Formula; Symmetry; System; Theory; Remark; Result
SiGe; P3m1; -0.8% biaxial strain in the (0001) plane; PBE; -; out-of-plane strain ε⊥ for the (0001) orientation 0.267 %
AgCuNi2; Amm2; -; PET-OMat-S (machine-learned potential); without LO-TO splitting; top zone-centre optical mode 249 1/cm